| Crystal | System | Functional | Remark | Result |
|---|---|---|---|---|
| fluorinated rutile SnO2 (110) facet with 9.3 × 10¹⁴ F atoms/cm² | reaction Sn* + 4 F* + 2 HNMe2(g) → Sn vacancy + SnF2(NMe2)2(g) + 2 HF(g) at a top Sn atom (originally bonded to 5 O and 1 F), 1.29 nm² cell | RPBE//r2SCAN+rVV10 | r2SCAN+rVV10 missed its lab check on which materials etch; sensitive to the slab's thickness | overall ΔE per removed atom 3.69 eV |
| a-Ga-Zn-O (cation ratio Ga:Zn = 1:2) | Zn atom (with a share of the trapped electrons; neighbours O at 2.05, 2.07 and 2.12 Å; nearest metal Zn at 2.38 Å; 1.41 Å from the defect) at an O vacancy with one H 4.0 Å away (charge -1; as H on metal; the missing O was bonded to 1 Ga and 2 Zn; the metals nearest to the vacant site are Zn at 1.4 Å, Zn at 1.7 Å, Ga at 2.1 Å, Ga at 3.1 Å and Zn at 3.2 Å) | r2SCAN ΔSCF | not checked against measurements; a learned potential made the glass; metals trap two of the electrons, and in HSE06 such forms are almost never as stable as charge +1; without the cell's charged background, about 0.2 eV higher per unit of positive charge | E_B(Zn 2p) − ⟨E_B(Zn 2p, defect-free film)⟩ -0.07 eV |
| wurtzite gallium mononitride | defect pair of a cadmium-for-gallium substitution and a fluorine interstitial, charge -1, C1 but nearly Cs symmetry, local vibrational mode: the 4th highest of 8, mostly of atoms other than the defect's F, in a phonon gap | r²SCAN | - | modal KE fraction (N neighbour, 2.42 Å from defect F) 0.71; kinetic energy distribution (KED) fraction for one gallium atom 1.99 Å from the defect's fluorine 0.04; kinetic energy distribution (KED) fraction for one gallium atom 2.05 Å from the defect's fluorine 0.03 |
| the reaction Al(N(CH3)2)3* → Al(N(CH3)2)2* + N(CH3)2* on Al-terminated θ-CuAl2(001) precovered with 15.9 Al per nm² | 1.83 nm² cell | harmonic transition-state theory on optB88-vdW//rev-vdW-DF2 | the same calculation in rev-vdW-DF2 missed its lab check on clean surfaces' barriers; the surface itself rearranges; may be too fast, as any rise to the separated fragments isn't counted | log10 of the reactive sticking coefficient at 300 °C 0.0 |